* unterminated amorphous InGaZnO4, one impact of a neutral 15 eV Ar atom, incident along the normal, on a line that passes 0.86 Å from O 2.0 Å below the top and 1.02 Å from Zn 2.0 Å below the top, slab at 0 K: r2SCAN molecular dynamics (remark: the total energy wasn't well conserved; one trajectory, not a mean; a learned potential made the glass) largest recoil energy imparted to any one oxygen atom of the target 2.23 eV, largest recoil energy imparted to any one indium atom of the target 1.12 eV, largest recoil energy imparted to any one gallium atom of the target 1.16 eV, largest recoil energy imparted to any one zinc atom of the target 4.78 eV